Computed values

Compound & Symmetry & Case & Method & Remark & Surface energy [J/m²] \\
\hline
(11-20)-oriented trigonal ordered Ga0.25Al0.75P0.75As0.25 surface & P3m1 & d_slab = 3.9 Å & DFT-LDA & doubtful: it includes the strain energy of another functional's geometry & 0.80 \\
(11-20)-oriented rhombohedral MgLa2SnO6 surface & R-3 & d_slab = 11.4 Å & HSE06 hybrid DFT & - & 1.11 \\